Computed values

one additional H atom incorporated in an amorphous WSi$_2$ matrix (in one cell, at the most stable site, with nearby atoms W 1.74, Si 2.11, Si 2.39 Å away, without zero-point energy) was studied in PBEsol on rescaled r2SCAN geometries (remark: not checked against measurements; a learned potential made the glass), where its solution energy E$_{sol}$ at the lowest-energy site (per atom, referenced to H$_2$ gas) equals -0.13 eV. Within r2SCAN meta-GGA, the Σ29 (423)[11-2] symmetric tilt grain boundary in fluorite NiSi2 (remark: not checked against measurements) is found to have an ideal work of separation of 1.59 J m⁻². chlorine loss from adsorbed SiH$_3$Cl (SiH$_3$Cl* → SiH$_3$* + Cl*) on the Ni/Si-terminated NiSi(010) slab with bulk axes b < a < c was studied in harmonic transition-state theory on rev-vdW-DF2 (remark: this method missed its lab check on barriers; a pose with a barely broken bond is lower), where its log10 of the reverse rate constant in s⁻¹ at 300 °C, per site at unit coverages equals 5.8. Within HSE06 (relaxed in HSE06), N on O's site in amorphous Ga2O3 (at an O site originally bonded to Ga at 1.85 Å, Ga at 1.85 Å, Ga at 1.96 Å) (remark: a learned potential made the glass; not checked against measurements, and a related check on crystals missed; one site in one model) is found to have a ΔE for filling V_O with ½N$_2$ (q = 0 → -1, E$_F$ = E$_{CBM}$, negative if favorable) of 0.14 eV and a ΔE for filling V_O with ½N$_2$ (q = +2 → -1, E$_F$ = E$_{CBM}$, negative if favorable) of -1.25 eV. A Ga atom (bonded to 4 O; 3.34 Å from the defect) at an O vacancy (charge +2; the missing O was bonded to 3 In and 1 Zn; nearest metals Zn at 1.7 Å, In at 2.2 Å, In at 2.3 Å, Ga at 3.1 Å and Ga at 3.3 Å) in amorphous InGaZnO$_4$ was studied in r2SCAN meta-GGA (remark: such values missed their lab check; a learned potential made the glass; includes a lasting rearrangement of the glass), where its C_Q (e²qQ/h) of ⁷¹Ga equals 21.4 MHz and its quadrupole asymmetry parameter η equals 0.20. Within harmonic transition-state theory on optB88-vdW//rev-vdW-DF2, the dissociation of adsorbed NH$_3$ into adsorbed NH$_2$ and H on CH-precovered Ru(0001) (9.8 CH per nm²) (simulation cell of 1.02 nm² in the surface plane) (remark: the same calculation in rev-vdW-DF2 missed its lab check on clean surfaces' barriers; the barrier may be too high, as the path starts above the reactants' lowest state; any barrier to entering the layer is left out) is found to have a log10 of the reactive sticking probability at 300 °C, assuming no blocking by the layer of -4.9. The etch step (*N)2(*NH)Si(NH2) + COF2(g) → (*N)2(*NH)SiF + NH2(COF)(g) (COF2 replacing NH2) on NH$_2$/NH-terminated β-Si$_3$N$_4$(0001) (6.0 and 6.0 nm⁻², respectively) (lateral cell area of 1.50 nm²) was studied in r2SCAN+rVV10, where its ΔE$_{ZPE}$ for the barrier measured from the adsorbed state equals -0.04 eV, its zero-point contribution to the energy of the transition state above the separated reactants equals 0.04 eV, its change in zero-point energy on adsorption, before reaction equals 0.08 eV and its ΔZPE of reaction (separated reactants → separated products) equals 0.01 eV. Al,Si-codoped polar orthorhombic (Pca2_1) HfO$_2$ with Al on 12.5% and Si on 6.25% of the cation sites and compensating vacancies on 3.12% of the O sites (fully relaxed, single Hf$_{26}$Al$_4$Si$_2$O$_{62}$ SQS) was studied in DFT (PBEsol) (remark: not checked against measurements), where its cell parameter a equals 5.230 Å, its b-axis length equals 4.979 Å and its c-axis lattice constant equals 5.007 Å. $\mathrm{Be_{Si}}$ in α-quartz silicon dioxide (ground-state configuration in each charge state) was studied in HSE06 hybrid DFT (remark: not checked against measurements), where its defect relaxation volume in charge state -1 at E$_F$ = E$_{VBM}$ equals 5.6 Å3 and its ΔV$_{rel}$ (q = -1, E$_F$ = E$_C$) equals -11.2 Å3. a 5-layer stack of BN in Ab Ca Ac Ca Ac stacking (registry given bottom first, anions in caps) was studied in r2SCAN+rVV10 (remark: not checked against measurements), where its interlayer binding energy E$_b$ per interface equals 21.41 meV Å⁻², its electrostatic potential step Δφ across the slab (vacuum above minus below) equals -120.8 mV and its out-of-plane polarization P_2D (positive upward) equals -1.070 pC/m. Within PBEsol on HSE06 geometries, the ($\mathrm{F_{i}}$–$\mathrm{H_{i}}$) defect complex in wurtzite gallium(III) nitride (#186) (charge +1, spin 1/2, about C1 symmetry, nucleus: F with 2 Ga at 1.88 to 1.91 Å and 1 N at 2.07 Å, part of the defect, 2.07 Å from the atom with the most spin) (remark: a lower, rearranged state exists; in a test radical the isotropic part was over 25% off the all-electron value) is found to have an a$_{iso}$(¹⁹F) of 442 MHz and an anisotropic hf coupling A$_{aniso}$ of ¹⁹F (A∥ = A$_{iso}$ + 2A_aniso) of 196 MHz. $\mathrm{Hf_{Pb}}$ in macedonite (lead titanium oxide) was studied in DD-RSH-CAM, where its no-phonon line energy for hole trapping by the defect in charge state +1 equals 2.67 eV, its lattice reorganization energy λ (h⁺ capture, initial q = +1) equals 1.06 eV, its average phonon energy for hole capture in charge state +1 equals 80 meV, its lower bound on the HR factor for hole capture at charge +1 equals 13.3, its classical activation energy for non-radiative capture of a hole by the defect with charge +1 equals 0.61 eV and its peak emission energy E$_{em}$ for hole capture at charge +1 (if radiative) equals 1.61 eV. Within HSE06 hybrid DFT, a Ga dangling bond (backed by two Sb and one O) near the interface of Al2O3 on Ga-terminated GaSb(001) (0.2 Å into the GaSb from interface 1, the upper cation-terminated (001) face of GaSb against Al2O3, total charge 0, reaction: Ga• + H2 → Ga-H + H) (remark: one path at one site in one model; the released atom ends up bonded, not free; the products have a lower arrangement; not checked against measurements) is found to have a formation energy of the final state from the neutral dangling bond and gas-phase H$_2$ of 0.71 eV. Within transition-state theory on HSE06-D3(BJ)//r2SCAN+rVV10 with a CCSD(T) cluster correction, the reaction SnCl2(g) + H* → SnHCl2* (insertion in a surface bond) at a surface Ge atom next to Ge on H-covered Si(001)-2×1 (2.36 nm² cell) (remark: not checked against measurements) is found to have a log10 of the barrier-crossing rate in s⁻¹ per vacant site from the gas phase at 400 °C and 1 Torr of -5.2, a log10 of the barrier-crossing rate in s⁻¹ per vacant site from the gas phase at 600 °C and 1 Torr of -3.6, a log10 of the barrier-crossing rate in s⁻¹ per vacant site from the gas phase at 800 °C and 1 Torr of -2.5, a log10 of the barrier-crossing rate in s⁻¹ per vacant site from the gas phase at 1000 °C and 1 Torr of -1.8, a common logarithm of the rate coefficient in s⁻¹ for reaction from the adsorbed state at T = 400 °C of 1.8 and a common logarithm of the rate coefficient in s⁻¹ for reaction from the adsorbed state at T = 600 °C of 4.3. Within harmonic transition-state theory on optB88-vdW//rev-vdW-DF2, the reaction Ti(N(CH3)2)(NH2)(Cp)* → Ti(N(CH3)2)Cp(NH)* + H* on N/Ti-terminated TiN(100) (remark: the same calculation in rev-vdW-DF2 missed its lab check on barriers) is found to have a log10(k$_f$/s⁻¹) at 200 °C of 3.5, a log10(k$_f$/s⁻¹) at 300 °C of 5.1, a log10(k$_f$/s⁻¹) at 400 °C of 6.3 and a log10 of the reverse rate constant in s⁻¹ at 300 °C, per site at unit coverages of 6.1. the gas-phase reaction B(NMe2)2(OH) → B(NMe2)(OH) + NMe2 was studied in a collision-limit estimate on r2SCAN-D4//PBE0-D3(BJ) (remark: not checked against measurements), where its upper limit of log10 k∞ (k∞ in s⁻¹) at 200 °C equals -26.1, its upper limit of log10 k∞ (k∞ in s⁻¹) at 300 °C equals -18.1 and its upper limit of log10 k∞ (k∞ in s⁻¹) at 400 °C equals -12.5.